amorphous In-Zn oxide (In:Zn = 1:3), O atom (bonded to 4 Zn; 2.88 Å from the defect) at interstitial H (charge +1; as a hydroxyl; nearest metals Zn at 2.3 Å, Zn at 2.4 Å, In at 2.6 Å, In at 2.8 Å and In at 2.9 Å) by HSE06 on r2SCAN geometries (remark: such values missed their lab check; a learned potential made the glass) -> C_Q(¹⁷O) 1.74 MHz
polar orthorhombic (Pca21) Hf0.75Zr0.25O2 with Mg on 3.12% of the cation sites and compensating vacancies on 1.56% of the O sites, stress-free, one quasi-random Hf23Zr8MgO63 cell, single domain, axis 1 the long one and 3 along the polarization as counted from fluorite by DFT-HSE06 (remark: not checked against measurements) -> piezoelectric charge coefficient (d33) -1.4 pm/V, piezoelectric charge coefficient (d31) -3.9 pm/V, piezoelectric charge coefficient (d32) -1.9 pm/V, piezoelectric charge coefficient (d15) -3.8 pm/V, piezoelectric charge coefficient (d24) 5.9 pm/V, film piezoelectric modulus d33,f under substrate clamping, along c -2.95 pm/V
α-cristobalite SiO2(101) with 4.9 single silanols per nm², band of the Ru-C stretch of CH bonded to two C and Ru (one mode per cell) at the reacting site before the step O-Ru(C5H5)* + H2O + H2O → O-Ru(OH)* + CpH + H2O (earlier: RuCp2 binds at O-H and loses Cp as CpH), 1.6 nm² cell by r2SCAN+rVV10 -> average interatomic distance in the bonds that stretch 2.085 Å, Cartesian IFC between the bonded atoms in the bond direction 9.7 eV/Å²
surface reaction Al(CH3)I_ads → Al(CH3)_ads + I_ads on single-crystal Cu(111) by harmonic transition-state theory on rev-vdW-DF2 (remark: this method missed its lab check on barriers; a bond is so stretched that an adsorbate may be little more than its pieces) -> 200 °C forward rate constant, log10(k/s⁻¹) 11.6, 300 °C forward rate constant, log10(k/s⁻¹) 11.7, 400 °C forward rate constant, log10(k/s⁻¹) 11.8